First-principles data

Crystal	Space group	Theory	Remark	Magnetization M [μ_B/atom]
Si₅As₆O₂₅	#146	DFT (r2SCAN)	-	0.00
KPt2Te3	R-3m	r2SCAN+rVV10	-	0.00
Cs2MgGeCl6	Amm2	DFT (r2SCAN)	-	0.00
BaHgS₂	#26	DFT (r2SCAN)	-	0.00
Pr₅Sb₂Te₂	#129	r2SCAN+rVV10	4f moments left out	0.00
Ca₂CrTc₂O₁₂	#60	DFT (r2SCAN)	-	0.00
calcium nitride fluoride (Ca₂NF)	#59	hybrid DFT (HSE06)	-	0.00
scandium diiodide (ScI₂)	#164	r2SCAN+D4	the magnetic order is undecided	0.33